Computed values

We ran harmonic transition-state theory on r²SCAN+rVV10//rev-vdW-DF2 on the elementary step SiCl2OCH(CH2N(CH3)2)(CH3)* → SiClOCH(CH2N(CH3)2)(CH3)* + Cl* on NiSi(111) with mixed Ni/Si termination (remark: the same calculation in rev-vdW-DF2 missed its lab check on barriers) and found that its log10(k1/s⁻¹), forward step, T = 200 °C is 11.1, its log10(k1/s⁻¹), forward step, T = 300 °C is 11.4, its log10(k1/s⁻¹), forward step, T = 400 °C is 11.6 and its common logarithm of the rate constant of the back reaction in s⁻¹ per site, at 300 °C and unit coverages is 5.1.

We ran DD-r²SCAN on substitutional Ca on the Zr site (CaZr) in monoclinic zirconia in P21/c (net spin 1 μB at charge -1 and 0 μB at charge -2) (remark: one charge is never the lowest (negative U); such values missed their lab check) and found that its effective phonon energy ħΩ in charge state -1, along the -1/-2 configuration coordinate is 37 meV, its relaxation energy in charge state -2, from the equilibrium geometry of charge state -1 is 1.40 eV, its Huang–Rhys S of the final charge state -2 after a vertical transition at the geometry of charge state -1 is 31, its effective phonon energy ħΩ in charge state -2, along the -1/-2 configuration coordinate is 41 meV and its FWHM at 0 K of the luminescence from electron capture by a centre of charge -1 is 0.60 eV.